{"compound": "monoclinic RbKBa₃Sr₃", "space_group": "Pm, monoclinic", "method": "DFT-r2SCAN", "mean distance from Ba to its 12 nearest neighbours [Å]": 4.539, "mean distance from Sr to its 12 nearest neighbours [Å]": 4.532}